DFT results

Ga3 Rh2 Ru1 (space group P4/mmm), neutral Ga monovacancy (14-fold site), 24 atoms per supercell, pure elements as reference; HSE06 (remark: doubtful: it includes the strain energy of another functional's geometry); ΔEf 3.5 eV